Computed values

Ni substituting for one Ti atom at a depth of 1.3 Å in Al-terminated Al3Ti(110) | rev-vdW-DF2 (remark: this method missed its lab check on pure metals) | energy change on replacing one Ti with Ni (solid Ti and ferromagnetic solid Ni reservoirs) 1.08 eV | E_seg (vs. equivalent site 4.0 Å deep, negative when this site is preferred) 0.24 eV